Simulation summary

SnCdCuAgSe3S (space group P1) was studied in PET-OMat-S (machine-learned potential), where its transverse sound velocity vt of the polycrystalline aggregate equals 1.782 km/s and its elastic Debye temperature θD equals 201.0 K.

CuNi2Hf (space group P4/mmm) was studied in HSE06, where its DOS within ~0.2 eV of EF equals 0.216 states/eV per atom and its mean Fermi velocity ⟨vF⟩ equals 7.908 10⁵ m/s.

Al3BP3Sb (space group P3m1) (at 4 GPa) was studied in LDA, where its mean atomic volume equals 18.8 Å^3/atom.

GaIn4Sb3As2 (space group R3m) was studied in PET-MAD-S 1.6 (machine-learned potential), where its Hill shear modulus equals 23.25 GPa, its Young's modulus (Voigt–Reuss–Hill average) equals 60.13 GPa, its elastic stiffness constant C11 equals 83.69 GPa, its elastic stiffness constant C12 equals 31.76 GPa, its elastic stiffness constant C13 equals 27.88 GPa and its elastic stiffness constant C33 equals 93.87 GPa.